crystal & system & functional & remark & result \\
\hline
Si(110), with one H on each top Si atom & reaction Si-H* + SiMe3(NMe2) → Si-SiMe3* + HNMe2 (ligand exchange on a hydrogen-ended surface), 1.25 nm² cell & ωB97M-V//r2SCAN+rVV10 with a CCSD(T) cluster correction & not checked against measurements & adsorption energy before reaction (negative if bound) -0.49 eV; reaction energy after desorption of the gaseous product, relative to the separated reactants 0.33 eV; energy of reaction from isolated reactants to adsorbed products, before any product desorbs -0.03 eV; energy needed to release the adsorbed product into the gas phase 0.37 eV \\
fluorinated monoclinic HfO2(001), with 7.6 bridging F per nm² & etch step HBr(g) → Br (on 1 Hf) + H (on 1 O) (HBr splitting its H-Br bond, starting over Hf and O), surface unit cell of 1.06 nm² & r2SCAN+rVV10 & not checked against measurements; the surface is metastable, as it has a lower form & adsorption energy before reaction (negative if bound) -0.60 eV; reaction energy from the separated reactants to the product -1.44 eV \\
(2×1) structure of the clean Si₀.₅Ge₀.₅(001) surface & reaction Si2H6(g) → Si2H5* + H* (dissociative adsorption) at the two atoms of one dimer (bare Si and bare Si), surface cell area 2.46 nm² & RPBE//r2SCAN+rVV10 & not checked against measurements; one random arrangement of the alloy & adsorption energy before reaction (negative if bound) 0.18 eV; reaction energy relative to the separated reactants -1.52 eV \\
fluorinated anatase TiO2(001), with 4.7 terminal F per nm² & etch step HF(g) → F (on 1 Ti) + H (on 1 O) (HF splitting its H-F bond, starting over Ti and O), surface unit cell of 1.28 nm² & HSE06-D3(BJ)//r2SCAN+rVV10 & not checked against measurements & adsorption energy before reaction (negative if bound) -0.27 eV; reaction energy from the separated reactants to the product -0.70 eV \\
β-Si3N4(0001) with 6.0 NH2 and 6.0 NH per nm² & etch step (*N)ZrF3 + HF(g) → *NH + ZrF4(g) (HF breaking the last Zr-N back bond; once the site has reacted with 2 HF; Zr in place of the reacting Si atom; the site also has a dative bond to *NH2), 1.50 nm² cell & rev-vdW-DF2//r2SCAN+rVV10 & not checked against measurements; a lower adsorbed state, with the proton already passed, may exist & reactant adsorption energy (negative if bound) -0.70 eV \\
otherwise hydrogen-covered (0001̄) face of 4H-SiC with bilayer steps & reaction GeH4(g) → GeH3* + H* (dissociative adsorption; GeH3 goes to the C atom and H to the Si atom) at an atom of a step's edge and a top atom bonded to it (bare Si and bare C), surface cell area 2.62 nm² & ωB97M-V//r2SCAN+rVV10 & not checked against measurements & adsorption energy before reaction (negative if bound) -0.40 eV; reaction energy relative to the separated reactants -3.04 eV \\
AlN(101̄0) with Al-OH and N-H surface groups, one on each top Al and N atom & reaction O-H* + Hf(NMe2)4 → O-Hf(NMe2)3* + HNMe2 (first ligand exchange), surface cell area 0.93 nm² & r2SCAN+rVV10 & not checked against measurements & adsorption energy before reaction (negative if bound) -1.39 eV; reaction energy after desorption of the gaseous product, relative to the separated reactants -1.55 eV; reaction energy at the most stable site found, from separated reactants to separated products -1.82 eV; energy of reaction from isolated reactants to adsorbed products, before any product desorbs -2.73 eV; energy needed to release the adsorbed product into the gas phase 1.18 eV \\
bare beta-Ga₂O₃(010) & ligand transfer O* + SOCl2 → O-SOCl* + Cl*, which hands Cl to a top Ga atom (originally bonded to 3 O), surface unit cell of 1.37 nm² & RPBE//r2SCAN+rVV10 & not checked against measurements; the surface is metastable, as it has a lower form & adsorption energy before reaction (negative if bound) -0.11 eV; reaction energy from the separated reactants to the product -1.46 eV; reaction energy relative to the separated reactants, at the most favorable site found -2.12 eV \\
bare Cu(111) & etch step NF3(g) → F (on 3 Cu) + NF2 (on 1 Cu) (NF3 breaking its N-F bond), 0.88 nm² cell & rev-vdW-DF2//r2SCAN+rVV10 & not checked against measurements & adsorption energy before reaction (negative if bound) -0.10 eV; reaction energy from the separated reactants to the product -1.60 eV \\
(101) surface of α-cristobalite SiO₂ with a single-silanol density of 4.9 nm⁻² & etch step (*O)3SiF + NH3(g) → (*O)2SiF(NH2) + *OH (NH3 breaking the Si-O back bond), 1.63 nm² supercell & HSE06-D3(BJ)//r2SCAN+rVV10 with a CCSD(T) cluster correction & not checked against measurements & reactant adsorption energy (negative if bound) -0.78 eV; reaction energy from separated reactants to product 0.44 eV \\
GaAs(110) with Ga-OH and As-H surface groups, one on each top Ga and As atom & reaction O-H* + MoO2Cl2 → O-MoO2Cl* + HCl (first ligand exchange), surface cell area 1.35 nm² & ωB97M-V//r2SCAN+rVV10 & not checked against measurements & adsorption energy before reaction (negative if bound) -1.23 eV; reaction energy after desorption of the gaseous product, relative to the separated reactants -0.51 eV; reaction energy at the most stable site found, from separated reactants to separated products -0.60 eV; energy of reaction from isolated reactants to adsorbed products, before any product desorbs -0.72 eV; energy needed to release the adsorbed product into the gas phase 0.21 eV \\
adsorbate-free Al₀.₂₅Ga₀.₇₅N(101̄0) & reaction NH3(g) → NH2* + H* (dissociative adsorption; NH2 goes to the Ga atom and H to the N atom) at two bonded surface atoms (bare Ga and bare N), surface cell area 1.29 nm² & r2SCAN+rVV10 & not checked against measurements; one random arrangement of the alloy; the adsorbed state is at another site & adsorption energy before reaction (negative if bound) -2.02 eV \\
H/Ge(100)-(2×1) with H-Ge-Ge-H dimers & etch step (*Ge)2(*GeH)GeH + CF2(g) → (*Ge)2GeH-CF2-*GeH (CF2 inserting into the Ge-Ge dimer bond), 1.28 nm² supercell & HSE06-D3(BJ)//r2SCAN+rVV10 & not checked against measurements & reactant adsorption energy (negative if bound) -0.16 eV; reaction energy from separated reactants to product -2.06 eV \\
H-covered InP(001)-2×2 & reaction In(CH3)3(g) + H* → In(CH3)2* + CH4(g) (exchange with a surface group; the molecule's C atom bonds to the surface group's H atom, and the rest of the molecule stays on the surface) at a surface P atom, one H on each dimer, 1.39 nm² cell & ωB97M-V//r2SCAN+rVV10 & not checked against measurements & adsorption energy before reaction (negative if bound) -1.03 eV; reaction energy after desorption of the gaseous product, relative to the separated reactants -1.59 eV; energy of reaction from isolated reactants to adsorbed products, before any product desorbs -1.20 eV \\
O(2×2)/Ru(0001) (θ = 0.25 ML, hcp hollow) & reaction RuCp2 → C10H9Ru* + H* (dissociative adsorption), surface cell area 1.01 nm² & rev-vdW-DF2//r2SCAN+rVV10 & not checked against measurements & adsorption energy before reaction (negative if bound) -0.85 eV; reaction energy relative to the separated reactants -0.63 eV; reaction energy relative to the separated reactants, product at the best site found -0.95 eV \\
clean MgO(100) surface & etch step *MgF + HF(g) → *MgF-F + H (on 1 O) (HF splitting its H-F bond; once the site has reacted with 1 HF), 1.41 nm² supercell & rev-vdW-DF2//r2SCAN+rVV10 & not checked against measurements & reactant adsorption energy (negative if bound) -1.16 eV \\